Simulation summary

Within GGA-PBEsol, a (111) slab of beta-MgPd3 (thickness t = 9.0 Å) is found to have a work function of 4.6 eV. Within GGA-PBEsol, a (110) slab of tetra-auricupride (AuCu) (thickness t = 8.0 Å) is found to have a work function of 5.0 eV. A (110) slab of NbNi2Al (space group Fm-3m) (thickness t = 4.2 Å) was studied in DFT-LDA (remark: doubtful), where its work function equals 4.4 eV. A (001) slab of WIrO4 (space group P2_1/c) (thickness t = 5.2 Å) was studied in GGA-PBEsol, where its work function equals 6.0 eV. Within GGA-PBEsol, the (10-10) surface of δ-AuSn (space group P63/mmc) (15.0 Å film) is found to have a work function of 4.3 eV. Within GGA-PBE, a (0001) slab of α-Co (space group P6_3/mmc) (thickness t = 15.8 Å) is found to have a work function of 5.0 eV. When the (0001) surface of Co (P63/mmc) is measured, the work function is 5.2 eV (single crystal, (0001) face, angle-resolved photoemission). The (100) surface of HfSiS (space group P4/nmm) (5.3 Å film) was studied in RPBE, where its work function equals 4.3 eV. The (110) surface of SrPd2BiP (space group I4mm) (6.6 Å film) was studied in GGA-PBEsol, where its work function equals 3.6 eV.